Calculated properties

CaGe₂P₂ [R-3m] (-1.6% biaxial strain in the (0001) plane) was studied in PBEsol, where its average DOS within approximately ±0.2 eV of the Fermi level equals 0.110 states/eV per atom, its E(ε) − E(0) equals 5.202 meV atom⁻¹ and its average in-plane stress (tensile positive) equals -2.542 GPa.
MoTa₄Te₁₀ [R3m] was studied in N12 (remark: doubtful: it includes the strain energy of another functional's geometry), where its formation energy from the elements equals -0.37 eV per atom.
BiCd₂P₃PbSn [P1] was studied in r²SCAN (remark: doubtful: the gap is so narrow that the bands may be crossed or inverted), where its computed band gap E_g equals 0.07 eV.
Within PET-MAD-S 1.6 (machine-learned potential), ZrAuF6 [Fm-3m] is found to have an atomic volume of 19.5 Å³/atom.
PdGeS2Se [C2/m] was studied in r²SCAN+rVV10, where its unit-cell edge length a equals 14.32 angstrom, its unit cell dimension b equals 3.503 angstrom, its c-axis length equals 9.364 angstrom, its density equals 4.777 g/cm^3, its average nearest-neighbor distance equals 2.284 angstrom and its lattice angle β of the conventional cell equals 107.5 °.
Within r²SCAN, Ti3Co4Ag [R-3m] (on the lattice of Ti3Co4Cu) is found to have an average nearest-neighbor distance of 2.412 angstrom and an average nearest-neighbor distance at the 14-coordinate Ag site of 2.694 angstrom.
Within r²SCAN, AsAuC₂Mn₄ [P-6m2] is found to have an atomic volume of 11.8 Å³/atom.
Within PBEsol, Tl5Br4I [C2/m] is found to have a formation energy from the elements of -0.85 eV per atom.
Within HSE06, Al₅Mn₂Mo [I4/mmm] (-4.5% uniaxial strain along [100], other dimensions held) is found to have a computed band gap E_g of 0.00 eV.
Within SCAN, I₆Rb₂Se [Fm-3m] (remark: doubtful) is found to have a hole effective mass (harmonic mean over directions) of 0.805 m_e.
Ni₂RuW₅ [P-4m2] was studied in HSE06, where its formation energy from the elements equals 0.17 eV per atom.
Within r²SCAN+D4, xenon dibromide (XeBr₂) [I4/mmm] is found to have a computed band gap E_g of 2.21 eV.